Calculated properties

ordered Mg0.5Hg0.5O [R-3m]; DFT-r2SCAN; E_f: -1.7 eV atom⁻¹
NaY3SiS7 [P63]; r2SCAN+rVV10; E_f: -1.9 eV atom⁻¹
BaPd2Cd [R-3m], no spin; DFT-r2SCAN; E_f: -0.6 eV atom⁻¹
BaBeCl4 [I-4]; r2SCAN+rVV10; E_f: -2.4 eV atom⁻¹
Zr2RhH2 [I4/mmm]; DFT-r2SCAN; E_f: -0.7 eV atom⁻¹
PaNi [Cmcm]; DFT-PBEsol; E_f: -0.3 eV atom⁻¹
AgBiP2S6 [R3]; DFT-HSE06; E_f: -0.3 eV atom⁻¹
K2BaPb [P6_3/mmc]; r2SCAN+rVV10; E_f: -0.3 eV atom⁻¹